DFT results

* clean (110) surface of RuAl, Ru atom (in C8H10O2Ru; bonded to 6 C, and to 2 Al of the surface) of reacted tricarbonyl(2,3-dimethylbutadiene)ruthenium (split into C8H10O2Ru (on Al and Ru) and CO (on Ru)), coverage 1.00 × 10¹⁴ cm⁻²: r2SCAN ΔSCF on r2SCAN+rVV10 geometries (remark: its lab check passed, but had no case like this; other products may be lower; less sure for a transition metal in a compound) core-level Ru 3d5/2 binding-energy shift (relative to the substrate's own line) 1.12 eV, initial-state part of the Ru 3d5/2 shift (relative to the substrate's own line) 0.90 eV, final-state (screening) part of the Ru 3d5/2 shift (relative to the substrate's own line) 0.22 eV